Calculated properties

r2SCAN run on Ba2PPt5 (I4mm) finished: mean imaginary part of the interband dielectric function from 800 to 2500 nm = 12
r2SCAN run on MnPt5Zn4 (P4/mmm) finished: bulk modulus B_0 = 194 GPa
r2SCAN run on Ag2Ca2In (Immm) finished: volume-normalized absorption cross section of a small nanosphere in water (400–700 nm) = 37 μm²/μm³, volume-normalized absorption cross section of a small nanosphere in water (700–1350 nm) = 4.1 μm²/μm³
r2SCAN run on Dy2Zn17 (R-3m) finished: average QTAIM charge of Dy = 1.52 e, average QTAIM charge of Zn = -0.18 e